Calculated properties

Calculations on the (100) Al₄GaP₃As₂ surface in Imm2, #44 (7.9 Å thick film) with PBE0@PBE yield a theoretical E_gap of 2.66 eV.
Calculations on Li₄SeSO₈ in P1̄, #2 with r2SCAN meta-GGA yield a density of 2.590 g/cc, an average nearest-neighbor distance of 1.663 angstrom, a lattice parameter a of 5.038 angstrom, a length of lattice vector b of 8.337 angstrom, a c lattice constant of 8.563 angstrom and an average distance between S and its 4 nearest neighbours of 1.481 angstrom.
Calculations on Si_P in B₆P in R3̄m, #166 (on 1 of 4 sublattice sites) with r2SCAN meta-GGA yield a lattice parameter a of 6.002 angstrom, a c lattice constant of 11.90 angstrom, an average bond length at the dopant site (3 nearest neighbors) of 1.964 angstrom and a relative change in mean atomic volume of 1.409 %.
Calculations on the (001) rock-salt BaO surface in Fm3̄m, #225 (11.0 Å thick film) with SevenNet-l3i5 (machine-learned potential) yield an E_surf of 0.30 J/m2.
Calculations on the (110) cubic BAs surface (6.7 Å thick film) with PBE+D3(BJ) yield an IP of 5.20 eV.
With r2SCAN+rVV10, we obtain for the (100) FeB-type HfSi surface (10.2 Å thick film) a density of electronic states g(E) within roughly 0.2 eV on either side of the Fermi level of 0.505 states/eV per atom.
Calculations on the (010) TiO₂-II surface in Pbcn, #60 (11.0 Å thick film) with DFT (PBEsol) yield an electron affinity (EA) of 4.49 eV. In the lab, TiO2 (phase not stated) shows an electron affinity of 4 eV.
Calculations on Heusler SnCo₂Ti with DFT (PBE) yield a lattice parameter a of 6.087 angstrom, a density of 8.376 g/cc, an average nearest-neighbor distance of 2.636 angstrom and a shortest interatomic distance of 2.636 angstrom. Experiment gives it a = 6.07 Å (L2_1) and a density of 8.49 g/cm³ (AlCu2Mn type, X-ray density).
With DFT (PBEsol), we obtain for the (001) CsI₃ surface in Pnma, #62 (15.7 Å thick film) an electron affinity (EA) of 4.22 eV.
Calculations on a two-dimensional crystal of bulk Janus 3R-MoSSe (3 monolayers) with PBE+D3(BJ) yield an energy of cleavage of 0.63 J/m2.
With MACE-MPA-0 (machine-learned potential), we obtain for CuAgS in Cmcm, #63 (remark: doubtful: it relaxed to a cell whose proportions differ from the given one's by over 8%) an E_f of -0.12 eV per atom.
Calculations on Hf3CN2 in P-3m1 with DFT (PBEsol) yield a density of electronic states g(E) within roughly 0.2 eV on either side of the Fermi level of 0.264 states/eV per atom.